DFT results

## Ni2SeTe, sheet, +2.4% uniaxial strain along a shortest lattice vector, other dimensions held
PET-OMAD-S (machine-learned potential) results
energy difference ΔE with respect to the unstrained lattice: 1.894 meV atom⁻¹
uniaxial membrane stress (negative in compression): 0.920 N/m

## beta-Sb2Te3 (C2/m)
PBE+D3(BJ) results
shortest Sb–X distance (X any atom): 2.883 Å

## cubic perovskite SrRuO3
DFT-PBEsol results
density: 6.572 g/cm^3
mean distance to the closest neighbouring atom: 2.117 Å
a-axis length: 3.911 Å
mean distance d_avg of the 6 nearest atoms from the Ru site: 1.955 Å
experiment: SrRuO3 (orthorhombic, Pnma): density = 6.484 g/cm³

## Ru3Pt (No. 25), under uniaxial strain of +0.8% in the [010] direction
DFT-r2SCAN results
calculated band gap Eg: 0.00 eV